{"compound": "CuY2LuS4", "space_group": "P4/mmm, no. 123", "method": "r²SCAN", "theoretical density [g/cm³]": 5.68, "E_compound − E_competing phases [meV/atom]": 234, "energy of cohesion [eV/atom]": 5.36, "DOS at EF [per eV per atom]": 0.22}
{"compound": "Al2MgH8", "space_group": "P2, no. 3", "experiment": "Al2MgH8 (P-3m1): density 1.1 g/cm³", "method": "vdW-DF-cx", "theoretical density [g/cm³]": 1.41, "E_compound − E_competing phases [meV/atom]": 18}
{"compound": "MnAgCs2Cl6", "space_group": "P4_2/mnm, no. 136", "method": "PBE", "theoretical density [g/cm³]": 3.61, "E_compound − E_competing phases [meV/atom]": -11, "energy of cohesion [eV/atom]": 3.03}
{"compound": "PbSc2N", "space_group": "P6_3/mmc, no. 194", "method": "r²SCAN", "theoretical density [g/cm³]": 7.39, "E_compound − E_competing phases [meV/atom]": 15, "energy of cohesion [eV/atom]": 5.25, "DOS at EF [per eV per atom]": 0.30}
{"compound": "Mn4KAs3", "space_group": "P4/mmm, no. 123", "method": "r²SCAN", "theoretical density [g/cm³]": 4.56, "energy of cohesion [eV/atom]": 3.36}
{"compound": "CaYSnN3", "space_group": "P3m1", "method": "r²SCAN", "theoretical density [g/cm³]": 5.83, "E_compound − E_competing phases [meV/atom]": 61, "energy of cohesion [eV/atom]": 4.97}
{"compound": "V2Ni5O10F2", "space_group": "C2, no. 5", "method": "r2SCAN+rVV10", "theoretical density [g/cm³]": 4.90, "E_compound − E_competing phases [meV/atom]": 44, "energy of cohesion [eV/atom]": 5.24}
{"compound": "Ir2Se2BrCl", "space_group": "Pmc21", "method": "r2SCAN+rVV10", "theoretical density [g/cm³]": 8.23, "energy of cohesion [eV/atom]": 4.33}
{"compound": "CaCu6O8", "space_group": "Pm-3", "method": "r²SCAN", "theoretical density [g/cm³]": 5.78, "energy of cohesion [eV/atom]": 4.20, "DOS at EF [per eV per atom]": 0.282}
{"compound": "Be3Pt2La", "space_group": "P6/mmm, no. 191", "method": "r²SCAN", "theoretical density [g/cm³]": 9.98, "E_compound − E_competing phases [meV/atom]": 182, "DOS at EF [per eV per atom]": 0.40}
{"compound": "HgFeF3", "space_group": "C2/m", "method": "r2SCAN+U", "theoretical density [g/cm³]": 5.03, "E_compound − E_competing phases [meV/atom]": 413}
{"compound": "GaCo2Mn2", "space_group": "R-3m, no. 166", "method": "r²SCAN", "theoretical density [g/cm³]": 8.03, "energy of cohesion [eV/atom]": 3.93, "DOS at EF [per eV per atom]": 0.582}
{"compound": "Au2BaO4", "space_group": "I4_1/a, no. 88", "method": "r²SCAN", "theoretical density [g/cm³]": 9.19, "E_compound − E_competing phases [meV/atom]": -230, "energy of cohesion [eV/atom]": 4.11}
{"compound": "TaHfGe", "space_group": "P4/nmm, no. 129", "method": "PBE", "theoretical density [g/cm³]": 12.91, "energy of cohesion [eV/atom]": 6.64, "DOS at EF [per eV per atom]": 0.39}
{"compound": "Co4NiPd", "space_group": "P-6", "method": "r²SCAN", "theoretical density [g/cm³]": 9.69, "E_compound − E_competing phases [meV/atom]": 64, "energy of cohesion [eV/atom]": 4.57, "DOS at EF [per eV per atom]": 0.68}
{"compound": "SnGaSr", "space_group": "P6_3/mmc, no. 194", "method": "r²SCAN", "theoretical density [g/cm³]": 5.38, "E_compound − E_competing phases [meV/atom]": -15, "energy of cohesion [eV/atom]": 3.27, "DOS at EF [per eV per atom]": 0.17}
{"compound": "Al4ScLu2Gd", "space_group": "P4/mmm, no. 123", "method": "r²SCAN", "theoretical density [g/cm³]": 6.39, "energy of cohesion [eV/atom]": 4.31, "DOS at EF [per eV per atom]": 0.34}
{"compound": "ZnHgTe2", "space_group": "P-4m2, no. 115", "method": "PBE", "theoretical density [g/cm³]": 6.57, "E_compound − E_competing phases [meV/atom]": 13, "energy of cohesion [eV/atom]": 1.84, "DOS at EF [per eV per atom]": 0.002}
{"compound": "gamma-GaSe", "space_group": "R3m", "experiment": "GaSe (hexagonal, layered): density 5.03 g/cm³", "method": "r²SCAN", "theoretical density [g/cm³]": 4.80, "E_compound − E_competing phases [meV/atom]": -95, "energy of cohesion [eV/atom]": 3.38}
{"compound": "RbPbF3", "space_group": "Pna21", "method": "r2SCAN+rVV10", "theoretical density [g/cm³]": 5.71, "energy of cohesion [eV/atom]": 4.02}
{"compound": "NaMnCrF6", "space_group": "R-3", "experiment": "NaMnCrF6 (P321): density 3.52 g/cm³ (single crystal)", "method": "PBE", "theoretical density [g/cm³]": 3.31, "E_compound − E_competing phases [meV/atom]": 24, "energy of cohesion [eV/atom]": 4.38}
{"compound": "AgSr2Sb", "space_group": "Fm-3m, no. 225", "method": "r²SCAN", "theoretical density [g/cm³]": 5.37, "E_compound − E_competing phases [meV/atom]": 89, "energy of cohesion [eV/atom]": 3.06}
{"compound": "Rb2CoO3", "space_group": "Cmcm", "method": "r2SCAN+rVV10", "theoretical density [g/cm³]": 4.76, "E_compound − E_competing phases [meV/atom]": 40, "energy of cohesion [eV/atom]": 4.00}
{"compound": "VTiO4", "space_group": "Pmc2_1, no. 26", "method": "r2SCAN+U", "theoretical density [g/cm³]": 2.83, "E_compound − E_competing phases [meV/atom]": 60}
{"compound": "CoO", "space_group": "C2, no. 5", "experiment": "CoO (Fm-3m): density 6.5 g/cm³ (298 K)", "method": "r2SCAN+U", "theoretical density [g/cm³]": 6.33, "E_compound − E_competing phases [meV/atom]": 36, "DOS at EF [per eV per atom]": 0.08}
{"compound": "YNBr", "space_group": "C2/m", "method": "r2SCAN+rVV10", "theoretical density [g/cm³]": 4.92, "E_compound − E_competing phases [meV/atom]": 156, "energy of cohesion [eV/atom]": 5.26}
{"compound": "PtHgO2", "space_group": "I4_1/a, no. 88", "system": "spin-restricted", "method": "r2SCAN+D4", "theoretical density [g/cm³]": 12.53}
{"compound": "hexagonal Pt3U", "experiment": "density 19.4 g/cm³ (hexagonal, from lattice parameters)", "method": "PBE", "theoretical density [g/cm³]": 18.97, "E_compound − E_competing phases [meV/atom]": -97, "energy of cohesion [eV/atom]": 6.46, "DOS at EF [per eV per atom]": 1.40}
{"compound": "Tl3PS4", "space_group": "P-1", "experiment": "Tl3PS4 (K3PS4 type, Pnma): density 6.04 g/cm³ (X-ray density, X-ray diffraction)", "method": "r²SCAN", "theoretical density [g/cm³]": 5.90, "E_compound − E_competing phases [meV/atom]": 17, "energy of cohesion [eV/atom]": 3.19}
{"compound": "VIrO4", "space_group": "P-42_1m, no. 113", "method": "PBE", "theoretical density [g/cm³]": 8.17, "E_compound − E_competing phases [meV/atom]": 68, "energy of cohesion [eV/atom]": 5.78, "DOS at EF [per eV per atom]": 0.07}
{"compound": "BiPd3", "space_group": "Cmcm, no. 63", "method": "r²SCAN", "theoretical density [g/cm³]": 12.70, "E_compound − E_competing phases [meV/atom]": 14, "energy of cohesion [eV/atom]": 3.87, "DOS at EF [per eV per atom]": 0.54}
{"compound": "SO2Cl2", "space_group": "Fdd2, no. 43", "method": "r2SCAN+rVV10", "theoretical density [g/cm³]": 2.16, "E_compound − E_competing phases [meV/atom]": -78, "energy of cohesion [eV/atom]": 3.15}